At the HSE06 on r²SCAN+rVV10 geometries level, Hf$_{0.5}$Zr$_{0.5}$O$_2$ (polar orthorhombic, Pca2_1) co-doped with Ga on 3.12% and Sc on 3.12% of cation sites, with charge-compensating vacancies on 1.56% of the O sublattice (fully relaxed, one Hf$_{15}$Zr$_{15}$GaScO$_{63}$ SQS, lowest unconstrained polarization switching pathway found for 32 f.u.) shows a theoretical energy gap (at the transition state) of 5.33 eV.